Relaxed structures from a DFT study of these cases:
- an O vacancy with added SH near the interface of amorphous Al2O3 on amorphous InGaZnO4
- an O vacancy near the interface of amorphous Al2O3 on amorphous InGaZnO4

They can include metastable forms and reference structures, such as a clean host or a free molecule. Learned potentials proposed many of the starting structures, and made any amorphous part.

A periodic cell (Al52Ga20HIn20O157SZn20, charge +5), relaxed in r2SCAN:
271
Lattice="11 0 0 0 11 0 0 0 25.6374" pbc="T T T"
Ga 8.303 3.751 0.295
O 7.547 9.48 0.254
O 0.262 9.921 0.267
In 2.603 3.934 0.514
O 5.658 7.182 0.642
Zn 6.965 0.266 0.736
Zn 3.564 0.486 0.683
In 9.39 9.09 1.034
Ga 5.705 5.303 1.064
O 8.982 5.304 1.141
In 3.565 7.496 1.131
O 5.858 3.252 1.17
In 10.945 6.141 1.151
O 1.388 7.713 1.181
O 3.853 5.353 1.433
O 9.11 2.645 1.583
Zn 10.996 2.928 1.646
O 3.189 2.157 1.73
O 3.274 9.86 1.732
O 0.448 0.997 1.775
Zn 1.405 9.629 1.865
O 0.949 4.495 2.216
O 5.737 0.286 2.413
O 8.705 10.656 2.419
Ga 5.54 2.129 2.519
O 9.607 7.561 2.55
O 6.393 5.619 2.873
Zn 8.405 5.89 2.925
Ga 10.278 0.374 3.019
O 4.273 7.74 3.16
Zn 8.657 2.945 3.388
Ga 2.756 2.043 3.5
O 0.288 9.77 3.493
In 4.221 9.935 3.58
O 6.979 2.186 3.756
O 0.998 6.758 3.829
O 4.49 2.789 3.934
Zn 4.899 4.785 3.864
Ga 1.352 4.923 3.984
Ga 10.655 8.018 3.998
In 7.312 10.986 4.088
O 9.346 4.467 4.346
Zn 2.825 7.187 4.321
In 6.009 7.4 4.326
O 9.953 1.511 4.43
O 1.56 3.039 4.441
O 2.893 0.477 4.487
O 3.168 5.251 4.64
O 5.948 9.484 4.631
O 7.933 6.971 4.962
Zn 1.454 10.153 5
O 2.905 8.902 5.201
Ga 5.8 2.542 5.392
Zn 10.739 3.211 5.377
O 6.135 4.376 5.513
O 8.665 10.077 5.474
O 10.645 8.213 5.825
In 8.183 5.085 5.939
O 6.756 1.079 5.951
O 0.792 4.882 5.974
O 5.092 6.927 6.213
In 2.725 3.974 6.335
In 9.729 0.574 6.387
Zn 2.861 0.885 6.595
O 4.261 2.368 6.572
In 8.614 8.294 6.595
Zn 0.245 6.547 6.685
O 0.738 10.774 6.703
O 9.806 2.61 7.044
In 3.834 8.338 6.981
O 1.756 2.398 7.318
Zn 5.632 5.392 7.309
O 9.338 6.359 7.344
O 4.173 10.47 7.414
In 6.361 10.862 7.52
O 1.709 7.658 7.616
O 7.403 4.433 7.817
O 6.983 8.896 7.849
Ga 0.741 9.265 7.764
O 3.958 4.51 8.05
O 8.427 0.454 8.125
Ga 4.373 2.575 8.474
In 8.066 2.564 8.463
In 0.295 2.958 8.64
O 10.075 9.11 8.61
O 6.05 1.758 8.665
Zn 8.58 5.534 8.972
O 4.077 8.325 9.132
O 1.886 9.753 9.276
Ga 3.82 10.284 9.29
O 3.318 1.2 9.426
O 5.817 6.079 9.358
O 9.555 3.882 9.579
Zn 2.185 7.641 9.582
In 6.216 8.115 9.619
Ga 4.335 5.14 9.835
O 10.762 1.309 9.865
In 9.241 10.926 9.954
Zn 1.385 0.366 10.082
O 1.722 3.772 10.059
O 8.299 7.14 10.104
Ga 9.956 7.98 10.092
O 5.558 10.281 10.177
O 4.49 3.365 10.325
O 0.443 6.941 10.334
Zn 6.075 1.323 10.592
O 8.014 1.608 10.617
O 3.151 6.212 10.849
Ga 2.915 2.541 10.922
In 0.894 5.211 11.345
O 9.835 9.433 11.312
In 9.368 2.91 11.522
O 1.969 1.169 11.716
Zn 7.647 6.411 11.831
Ga 4.068 7.505 11.866
O 5.892 7.848 11.916
O 3.311 9.241 11.874
O 4.869 1.213 12.085
Zn 4.987 10.292 12.183
O 0.119 3.572 12.344
O 8.819 4.946 12.291
O 5.821 5.028 12.28
O 3.148 3.374 12.905
O 9.925 1.223 12.978
Ga 0.782 1.164 13.078
O 8.295 7.849 13.129
Ga 9.813 8.929 13.112
Ga 2.184 9.153 13.346
O 0.559 8.144 13.379
Ga 4.66 2.248 13.51
H 2.37 2.982 13.484
S 5.878 4.161 13.546
O 3.418 7.121 13.511
O 7.213 3.295 13.599
Zn 3.24 5.228 13.609
O 1.097 5.47 13.604
Ga 6.628 8.351 13.694
O 6.124 10.118 13.836
Al 8.435 4.557 13.935
O 1.417 10.708 14.01
Al 0.305 3.93 14.139
O 1.298 2.466 14.289
Al 0.706 6.884 14.651
O 9.607 9.872 14.654
O 9.657 3.705 14.803
O 7.661 5.735 14.949
In 9.41 0.932 14.975
O 3.13 9.168 14.995
O 5.114 1.511 15.167
O 5.771 7.572 15.186
Al 3.714 7.496 15.405
Al 6.057 10.965 15.419
O 4.143 5.676 15.458
O 10.238 7.13 15.587
Al 5.929 5.68 15.701
O 3.152 3.421 15.848
O 2.021 6.761 15.762
Al 2.043 10.379 15.754
O 7.673 0.425 16.035
O 0.778 4.243 16.015
Al 1.52 2.484 16.143
Al 9.965 8.888 16.116
Al 2.511 5.059 16.243
Al 8.64 6.535 16.247
O 2.373 0.978 16.318
O 10.672 1.853 16.408
O 8.285 8.314 16.407
O 0.57 9.593 16.42
Al 4.647 2.749 16.467
O 5.899 4.041 16.588
O 5.542 9.777 16.647
Al 9.89 3.509 16.709
Al 6.579 8.274 16.882
O 8.98 5.039 17.139
O 8.177 2.707 17.208
O 6.805 6.395 17.239
O 4.026 7.663 17.31
Al 7.363 4.212 17.587
O 2.806 10.107 17.647
Al 7.878 1.06 17.74
Al 4.31 9.314 17.876
O 4.381 1.927 17.955
O 2.576 5.2 17.969
O 1.606 2.574 18.064
Al 2.698 1.019 18.192
Al 1.066 9.534 18.153
Al 2.837 6.876 18.432
O 10.366 3.449 18.505
O 6.498 0.455 18.632
O 9.372 0.704 18.633
O 1.442 7.893 18.602
O 10.263 9.045 18.561
Al 10.934 1.74 18.7
O 6.713 8.484 18.659
O 0.958 0.195 18.824
Al 1.205 4.274 18.754
O 0.132 5.693 18.872
Al 7.219 6.763 19.106
Al 9.476 5.005 19.235
O 8.966 6.803 19.217
O 7.495 4.699 19.273
Al 10.744 7.386 19.284
Al 5.171 1.468 19.523
Al 9.511 10.241 19.65
O 4.585 9.318 19.658
Al 6.406 9.923 19.838
O 3.405 0.835 19.893
O 3.518 6.717 20.035
O 5.995 6.356 20.317
O 1.9 4.226 20.422
O 0.485 1.901 20.455
O 6.042 2.774 20.463
O 8.031 10.127 20.505
Al 1.006 0.18 20.746
Al 6.178 4.595 20.802
Al 4.899 7.722 20.818
O 2.069 9.731 20.829
O 5.631 0.32 20.906
O 9.787 4.706 20.956
O 0.122 7.44 21.012
Al 3.778 10.401 20.998
Al 2.984 5.454 21.142
O 10.466 10.372 21.082
Al 1.307 2.967 21.541
O 6.26 8.743 21.462
O 4.42 4.538 21.656
Al 6.643 1.643 21.849
Al 1.674 8.164 21.796
Al 0.08 5.768 21.859
O 3.643 8.315 22.027
O 1.854 6.29 22.208
Al 7.632 9.608 22.16
O 8.3 2.341 22.275
O 7.212 4.85 22.303
Al 8.896 4.19 22.419
O 1.03 0.468 22.543
O 2.709 2.446 22.541
O 0.437 3.97 22.666
O 3.898 10.94 22.78
Al 4.169 3.344 22.941
Al 10.628 10.242 22.888
O 7.035 0.097 23.034
O 9.098 9.075 23.013
O 9.795 5.926 23.117
O 5.628 2.363 23.151
Al 2.496 0.84 23.337
O 0.793 8.862 23.293
O 5.043 6.475 23.533
Al 6.59 5.774 23.696
Al 4.15 7.939 23.664
Al 9.289 7.455 23.781
Al 5.385 10.851 23.769
Al 8.722 1.709 23.895
O 10.036 0.541 24.209
O 9.341 3.535 24.243
O 7.588 7.174 24.215
O 5.369 9.143 24.265
Al 0.124 3.937 24.365
O 4.083 3.483 24.709
O 2.846 8.06 24.822
O 2.161 0.511 24.996
Al 5.736 2.642 25.033
Al 1.057 8.4 25.032
O 6.709 4.628 25.095
O 7.514 1.957 25.201
O 1.027 5.154 25.242
O 10.282 7.659 25.249
Al 6.549 8.225 25.211
O 5.218 0.81 25.279
O 0.651 2.591 25.384
Al 0.46 0.753 25.521

A periodic cell (Al52Ga20HIn20O157SZn20, charge +6, net moment 1 μB), relaxed in r2SCAN:
271
Lattice="11 0 0 0 11 0 0 0 25.6374" pbc="T T T"
Ga 8.199 3.773 0.114
O 0.254 9.92 0.249
O 7.536 9.465 0.298
O 5.545 7.157 0.388
In 2.575 3.956 0.48
Zn 3.526 0.54 0.687
Zn 6.837 0.183 0.768
Ga 5.659 5.331 1.03
O 8.944 5.24 1.139
In 3.543 7.523 1.115
In 9.398 9.117 1.057
O 5.877 3.288 1.151
In 10.97 6.165 1.197
O 1.393 7.74 1.151
O 3.818 5.379 1.377
Zn 0.058 2.922 1.629
O 9.108 3.035 1.619
O 0.29 1.01 1.711
O 3.075 2.207 1.669
O 3.277 9.9 1.718
Zn 1.414 9.653 1.84
O 0.906 4.521 2.209
O 5.743 0.336 2.433
O 8.696 10.688 2.416
Ga 5.746 2.184 2.547
O 9.595 7.537 2.526
O 6.373 5.685 2.798
Zn 8.381 5.886 2.989
Ga 10.282 0.332 3.064
O 4.303 7.765 3.095
Ga 2.846 2.083 3.463
O 0.296 9.754 3.464
Zn 8.836 2.966 3.554
In 4.2 9.951 3.583
O 1.005 6.77 3.732
O 7.138 2.182 3.77
O 4.586 2.785 3.882
Zn 4.944 4.808 3.875
Ga 1.298 4.934 3.99
Ga 10.65 7.995 3.986
In 7.305 10.97 4.104
Zn 2.838 7.181 4.236
O 9.36 4.647 4.25
In 6.008 7.418 4.329
O 2.88 0.506 4.444
O 10.055 1.536 4.433
O 1.627 3.074 4.356
O 3.184 5.266 4.572
O 5.933 9.485 4.602
O 7.908 6.983 5.004
Zn 1.445 10.153 5.002
O 2.883 8.892 5.123
Ga 5.816 2.562 5.42
O 8.702 10.067 5.415
O 6.189 4.384 5.467
Zn 0.144 2.952 5.627
O 10.644 8.192 5.793
O 6.674 1.036 5.926
O 0.836 4.929 5.94
In 8.296 5.078 5.954
O 5.028 6.914 6.153
In 2.796 4.107 6.341
In 9.695 0.574 6.383
Zn 2.868 0.976 6.518
O 4.241 2.459 6.555
In 8.633 8.297 6.604
Zn 0.277 6.572 6.73
O 0.701 10.785 6.673
In 3.781 8.333 6.931
O 9.781 2.628 7.012
O 1.604 2.478 7.09
O 4.125 10.517 7.243
Zn 5.703 5.454 7.269
O 9.383 6.368 7.374
O 1.707 7.713 7.634
In 6.343 10.87 7.569
O 7.421 4.456 7.781
Ga 0.748 9.314 7.788
O 7.017 8.899 7.855
O 4.007 4.565 8.043
O 8.423 0.444 8.081
In 8.097 2.575 8.461
Ga 4.424 2.663 8.476
O 6.082 1.844 8.617
O 10.086 9.086 8.617
In 0.309 3.014 8.657
Zn 8.575 5.528 8.989
O 4.063 8.412 9.042
Ga 3.756 10.389 9.081
O 1.88 9.871 9.248
O 3.313 1.318 9.311
O 5.849 6.176 9.252
O 9.527 3.844 9.54
In 6.182 8.18 9.626
Zn 2.239 7.758 9.677
O 10.785 1.312 9.817
Ga 4.392 5.236 9.806
O 1.754 3.851 9.949
O 5.514 10.399 9.892
In 9.291 10.867 9.892
Zn 1.447 0.471 10.143
Ga 10.033 7.924 10.108
O 8.388 7.062 10.201
O 4.57 3.455 10.342
O 0.551 6.96 10.398
Zn 6.113 1.336 10.529
O 8.05 1.492 10.555
O 3.245 6.289 10.835
Ga 2.938 2.729 10.94
O 9.831 9.394 11.287
In 9.472 2.732 11.449
In 1.155 5.25 11.486
O 2.143 1.255 11.723
O 3.104 9.103 11.844
Zn 4.687 10.253 11.821
Zn 7.989 6.263 11.954
Ga 4.134 7.455 12.025
O 5.724 8.473 11.989
O 5.896 5.857 12.136
O 5.113 1.084 12.15
O 0.079 3.641 12.251
O 8.409 4.437 12.311
O 2.793 3.857 12.558
O 10.113 1.127 12.862
S 5.728 4.586 13.03
Ga 0.935 1.197 13.101
Ga 9.784 8.953 13.082
H 2.297 3.28 13.204
O 8.267 7.812 13.172
Ga 2.117 9.126 13.401
O 0.481 8.193 13.509
O 0.729 5.568 13.646
O 3.407 7.023 13.606
Ga 6.054 1.195 13.663
Ga 6.639 8.518 13.724
O 7.628 2.08 13.81
Zn 3.617 5.079 13.806
Al 8.055 3.782 13.873
Al 0.152 3.957 14.047
O 1.49 10.739 14.041
O 6.364 10.331 14.171
O 1.245 2.567 14.275
O 6.697 4.911 14.394
O 9.528 9.931 14.577
O 9.544 3.605 14.765
Al 0.581 6.895 14.756
In 9.319 1.028 14.85
O 3.084 9.133 15.044
O 5.9 7.564 15.201
O 5.364 1.443 15.409
Al 3.596 7.474 15.468
O 4.117 5.713 15.63
O 1.951 6.729 15.799
Al 2.039 10.41 15.787
O 3.12 3.456 15.851
Al 5.833 5.697 15.884
O 10.261 7.244 15.861
Al 6.234 10.946 15.89
Al 1.475 2.491 16.102
O 0.682 4.239 16.086
Al 9.91 9.043 16.055
O 7.913 0.242 16.291
O 2.379 1.014 16.344
Al 2.412 5.052 16.293
O 10.65 1.831 16.418
Al 4.607 2.717 16.475
O 0.516 9.688 16.467
Al 9.893 3.502 16.644
O 8.309 8.418 16.574
O 5.821 4.055 16.737
O 5.513 9.68 16.793
O 8.842 4.982 16.859
Al 8.915 6.734 16.94
Al 6.589 8.246 16.922
O 8.158 2.659 17.228
O 6.832 6.397 17.238
O 4.011 7.627 17.369
Al 7.364 4.144 17.577
O 2.779 10.105 17.655
Al 7.953 1.051 17.862
O 4.327 1.927 18.002
O 2.568 5.197 18.026
Al 4.25 9.273 17.955
O 1.574 2.584 18.092
Al 2.678 1.031 18.224
Al 1.069 9.541 18.188
O 10.301 3.463 18.49
Al 2.909 6.839 18.541
O 6.482 0.446 18.624
O 1.506 7.874 18.636
Al 10.926 1.752 18.676
O 6.693 8.398 18.731
O 10.334 9.035 18.703
O 0.959 0.219 18.849
O 9.396 0.736 18.791
Al 1.218 4.253 18.774
O 8.988 6.758 18.812
O 0.126 5.664 18.929
Al 7.174 6.705 19.106
O 7.56 4.713 19.25
Al 9.493 4.916 19.281
Al 10.853 7.382 19.283
Al 5.144 1.409 19.536
O 4.575 9.394 19.679
Al 9.514 10.227 19.705
Al 6.362 9.858 19.873
O 3.402 0.785 19.958
O 3.597 6.676 20.158
O 6.032 2.794 20.423
O 6.068 6.297 20.396
O 0.443 1.927 20.47
O 1.891 4.216 20.458
O 8.018 10.019 20.491
Al 0.944 0.206 20.754
Al 6.174 4.553 20.82
O 1.924 9.693 20.784
O 5.761 0.352 20.959
O 9.72 4.753 20.999
O 0.054 7.413 21.027
Al 3.647 10.249 21.013
Al 2.969 5.413 21.201
Al 4.986 7.507 21.211
O 10.4 10.427 21.156
O 6.247 8.753 21.544
Al 1.271 2.965 21.563
O 4.418 4.49 21.71
Al 6.665 1.698 21.758
Al 1.608 8.162 21.797
Al 0.056 5.769 21.894
O 3.573 8.476 22.014
O 1.837 6.312 22.218
Al 7.655 9.604 22.168
O 8.282 2.343 22.273
O 7.179 4.81 22.326
Al 8.873 4.17 22.472
O 1.012 0.447 22.561
O 2.658 2.437 22.568
O 0.408 3.997 22.668
O 3.875 10.955 22.759
Al 4.154 3.252 22.927
Al 10.614 10.233 22.916
O 5.089 6.738 23.043
O 9.092 9.067 23.046
O 7.191 0.133 23.125
O 5.59 2.209 23.141
O 9.789 5.958 23.143
Al 2.471 0.825 23.342
O 0.757 8.839 23.303
Al 6.52 5.851 23.606
Al 4.13 8.136 23.647
Al 5.402 0.005 23.685
Al 8.509 1.426 23.807
Al 9.274 7.461 23.808
O 9.979 0.502 24.207
O 9.299 3.637 24.228
O 7.547 7.198 24.182
O 5.393 9.27 24.235
Al 0.07 3.965 24.367
O 4.088 3.481 24.68
O 2.845 8.089 24.801
O 2.127 0.517 24.999
O 6.599 4.698 25.014
Al 1.04 8.4 25.032
Al 5.694 2.632 25.052
O 7.501 1.989 25.2
O 0.999 5.171 25.244
Al 6.54 8.29 25.161
O 5.206 0.828 25.293
O 0.598 2.596 25.345
O 10.243 7.647 25.294
Al 0.407 0.761 25.484

A periodic cell (Al52Ga20HIn20O157SZn20, charge +4, net moment 1 μB), relaxed in r2SCAN:
271
Lattice="11 0 0 0 11 0 0 0 25.6374" pbc="T T T"
O 0.247 9.92 0.249
Ga 8.294 3.71 0.293
O 7.539 9.482 0.294
O 5.535 7.157 0.39
In 2.557 3.935 0.488
Zn 6.926 0.265 0.73
Zn 3.566 0.522 0.681
Ga 5.668 5.32 1.008
O 8.903 5.318 1.037
In 10.899 6.136 1.13
In 3.518 7.496 1.117
O 1.363 7.717 1.145
In 9.391 9.096 1.065
O 5.911 3.292 1.176
O 3.82 5.359 1.372
O 9.101 2.65 1.616
Zn 10.991 2.904 1.645
O 3.131 2.193 1.669
O 3.274 9.883 1.711
O 0.43 0.979 1.756
Zn 1.406 9.65 1.847
O 0.894 4.506 2.172
O 5.767 0.317 2.402
O 8.719 10.651 2.436
Ga 5.712 2.158 2.542
O 9.579 7.531 2.533
O 6.362 5.678 2.796
Zn 8.389 5.814 2.878
Ga 10.295 0.356 3.036
O 4.29 7.745 3.09
Ga 2.817 2.044 3.449
Zn 8.799 2.932 3.481
O 0.284 9.741 3.469
In 4.199 9.93 3.576
O 0.997 6.759 3.742
O 7.091 2.171 3.802
O 4.555 2.761 3.885
Zn 4.929 4.779 3.85
Ga 1.277 4.921 3.953
Ga 10.64 7.984 3.98
In 7.311 10.96 4.1
O 9.324 4.608 4.219
Zn 2.833 7.157 4.235
O 1.605 3.054 4.337
In 6.018 7.391 4.3
O 2.87 0.478 4.444
O 10.047 1.503 4.455
O 3.164 5.237 4.543
O 5.943 9.46 4.567
O 7.892 6.969 5.045
Zn 1.437 10.135 4.996
O 2.87 8.866 5.12
Ga 5.795 2.529 5.409
O 6.159 4.357 5.463
O 8.672 10.057 5.458
Zn 0.091 2.949 5.596
O 10.634 8.176 5.796
O 6.654 1.009 5.942
O 0.801 4.908 5.904
In 8.282 5.056 5.932
O 5.01 6.885 6.117
In 2.76 4.055 6.287
In 9.694 0.558 6.399
O 4.205 2.414 6.542
Zn 2.824 0.933 6.576
In 8.626 8.271 6.614
Zn 0.264 6.547 6.719
O 0.714 10.761 6.688
In 3.769 8.285 6.922
O 9.741 2.628 7.014
O 1.549 2.477 7.088
Zn 5.675 5.415 7.231
O 4.14 10.444 7.212
O 9.38 6.338 7.389
O 1.694 7.675 7.643
In 6.339 10.835 7.575
O 7.406 4.446 7.766
Ga 0.738 9.279 7.797
O 7.015 8.867 7.872
O 3.954 4.543 7.988
O 8.409 0.438 8.1
Ga 4.362 2.616 8.461
In 8.062 2.567 8.463
O 6.046 1.839 8.632
O 10.068 9.076 8.62
In 0.252 3.039 8.652
Zn 8.533 5.524 8.999
O 4.069 8.369 9.038
Ga 3.76 10.325 9.053
O 3.258 1.215 9.162
O 5.798 6.131 9.21
O 1.868 9.822 9.262
O 9.472 3.835 9.57
In 6.194 8.124 9.635
Ga 4.297 5.236 9.73
Zn 2.216 7.757 9.707
O 10.805 1.302 9.772
O 5.506 10.375 9.887
In 9.307 10.889 9.909
Zn 1.502 0.522 10.044
O 1.665 3.922 9.959
Ga 9.979 7.931 10.12
O 8.336 7.06 10.226
O 4.425 3.434 10.28
O 0.5 6.976 10.423
Zn 6.099 1.293 10.524
O 8.036 1.49 10.568
O 3.215 6.289 10.816
Ga 2.815 2.859 11.016
O 9.814 9.404 11.296
In 9.393 2.762 11.516
In 1.042 5.288 11.541
O 2.139 1.294 11.682
O 3.118 9.067 11.833
Zn 4.686 10.239 11.822
Ga 4.175 7.407 12.011
O 5.735 8.484 12.003
O 5.919 5.905 12.065
Zn 7.98 6.297 12.064
O 5.123 1.069 12.16
O 0.083 3.577 12.27
O 8.483 4.494 12.374
O 2.685 3.936 12.617
S 5.661 4.436 12.646
O 10.102 1.103 12.849
Ga 0.927 1.209 13.069
Ga 9.792 9.008 13.105
O 8.27 7.884 13.198
H 2.215 3.341 13.274
Ga 2.129 9.12 13.383
O 0.484 8.217 13.527
O 0.522 5.598 13.648
O 3.455 6.966 13.585
Ga 6.083 1.222 13.664
O 7.626 2.159 13.782
Zn 3.81 5.023 13.792
Ga 6.629 8.541 13.753
Al 8.008 3.91 13.959
O 1.536 10.757 14.001
Al 0.114 3.946 14.077
O 6.386 10.364 14.185
O 1.226 2.554 14.286
O 9.554 9.984 14.605
O 7.111 5.151 14.723
In 9.312 1.097 14.85
O 9.538 3.539 14.819
Al 0.564 6.91 14.778
O 3.095 9.116 15.02
O 5.827 7.641 15.225
O 5.382 1.467 15.409
Al 3.674 7.459 15.424
O 4.183 5.691 15.618
O 1.994 6.707 15.737
O 3.143 3.446 15.839
Al 2.062 10.408 15.759
Al 5.922 5.673 15.857
O 10.266 7.274 15.906
Al 6.245 10.974 15.902
Al 1.498 2.489 16.108
O 0.707 4.237 16.079
Al 9.91 9.074 16.08
O 7.923 0.289 16.294
O 2.398 1.007 16.33
Al 2.459 5.051 16.267
O 0.541 9.695 16.448
O 10.681 1.823 16.473
Al 4.632 2.731 16.488
O 8.29 8.451 16.558
Al 9.92 3.497 16.681
O 5.809 4.056 16.812
O 5.518 9.721 16.815
Al 8.881 6.755 16.94
Al 6.572 8.262 16.922
O 8.956 4.995 17.045
O 8.19 2.688 17.259
O 6.878 6.415 17.25
O 4.025 7.629 17.366
Al 7.377 4.174 17.583
O 2.794 10.106 17.644
Al 7.972 1.077 17.876
O 4.344 1.907 17.997
O 2.576 5.203 18.007
Al 4.257 9.273 17.959
O 1.619 2.584 18.087
Al 2.7 1.027 18.216
Al 1.086 9.548 18.166
O 10.369 3.459 18.52
Al 2.912 6.844 18.529
O 6.507 0.465 18.633
O 1.511 7.887 18.625
Al 10.958 1.742 18.654
O 6.686 8.415 18.731
O 10.34 9.06 18.677
O 0.981 0.214 18.84
O 9.414 0.744 18.796
Al 1.215 4.259 18.756
O 8.987 6.815 18.84
O 0.139 5.691 18.903
Al 7.18 6.728 19.122
Al 9.5 4.946 19.214
O 7.55 4.733 19.267
Al 10.848 7.399 19.27
Al 5.159 1.422 19.541
O 4.576 9.402 19.68
Al 9.523 10.236 19.708
Al 6.366 9.868 19.875
O 3.403 0.8 19.959
O 3.586 6.69 20.155
O 6.048 2.788 20.436
O 1.883 4.226 20.448
O 6.06 6.308 20.397
O 0.466 1.915 20.458
O 8.025 10.031 20.493
Al 0.967 0.203 20.751
Al 6.199 4.555 20.807
O 1.951 9.7 20.788
O 5.743 0.349 20.946
O 9.721 4.795 20.955
O 0.059 7.433 21.019
Al 3.676 10.275 21.018
Al 2.966 5.419 21.191
Al 4.989 7.51 21.225
O 10.421 10.422 21.153
Al 1.273 2.966 21.548
O 6.253 8.759 21.543
O 4.415 4.5 21.699
Al 6.681 1.674 21.792
Al 1.618 8.174 21.798
Al 0.045 5.78 21.868
O 3.58 8.478 22.03
O 8.307 2.37 22.243
O 1.825 6.309 22.211
Al 7.649 9.633 22.177
O 7.195 4.83 22.317
Al 8.893 4.201 22.445
O 1.028 0.456 22.556
O 2.655 2.457 22.57
O 0.363 3.975 22.645
O 3.892 10.975 22.766
Al 4.157 3.273 22.931
Al 10.617 10.252 22.922
O 5.09 6.735 23.047
O 9.09 9.075 23.046
O 7.159 0.159 23.086
O 5.606 2.264 23.137
O 9.769 5.934 23.138
Al 2.483 0.839 23.344
O 0.766 8.855 23.299
Al 6.517 5.834 23.62
Al 5.414 0.008 23.71
Al 4.134 8.13 23.662
Al 8.641 1.633 23.848
Al 9.254 7.455 23.8
O 10.013 0.542 24.211
O 9.306 3.53 24.238
O 7.533 7.2 24.181
O 5.387 9.271 24.251
Al 0.079 3.93 24.357
O 4.072 3.487 24.685
O 2.837 8.076 24.803
O 2.15 0.504 24.999
Al 5.731 2.699 25.038
O 6.559 4.655 24.993
Al 1.03 8.4 25.031
O 7.499 1.993 25.196
O 0.992 5.16 25.206
Al 6.54 8.295 25.177
O 5.22 0.862 25.286
O 10.246 7.664 25.258
O 0.634 2.59 25.364
Al 0.444 0.755 25.515
